PBEsol+DMFT predicts that tetragonal Ru-Rh-Al compound Ru$_{6}$RhAl$_{7}$ [P4/mmm] has a largest paramagnetic-state d-shell local moment at long times of 0.134 μ_B and a largest equal-time local magnetic moment of any d shell of 1.407 μ_B.